We ran r2SCAN+rVV10 with HSE06 band edges on LaSeF (10-10) on tetragonal BaTiO<sub>3</sub> (110), lattice match 3 and found that its valence band offset ΔE<sub>v</sub> (positive if lower in BaTiO<sub>3</sub>) is 2.10 eV and its conduction band offset ΔE<sub>c</sub> (positive if lower in BaTiO<sub>3</sub>) is 1.27 eV.

When PbBrF (001) on Cu<sub>2</sub>O (110) is calculated with r2SCAN+rVV10 with HSE06 band edges, the valence band offset ΔE<sub>v</sub> (positive if lower in Cu<sub>2</sub>O) is -2.84 eV and the conduction band offset ΔE<sub>c</sub> (positive if lower in Cu<sub>2</sub>O) is -1.53 eV.

When P3221 SiO2(10-10) on Pm-3m Sr3BiN(110) is calculated with r2SCAN+rVV10 with HSE06 band edges, the valence band offset ΔE<sub>v</sub> (positive if lower in Sr<sub>3</sub>BiN) is -4.83 eV and the conduction band offset ΔE<sub>c</sub> (positive if lower in Sr<sub>3</sub>BiN) is 2.31 eV.

When SnTe (110) on AgAlTe<sub>2</sub> (101) is calculated with r2SCAN+rVV10 with HSE06 band edges, the valence band offset ΔE<sub>v</sub> (positive if lower in AgAlTe<sub>2</sub>) is 0.968 eV and the conduction band offset ΔE<sub>c</sub> (positive if lower in AgAlTe<sub>2</sub>) is -0.740 eV.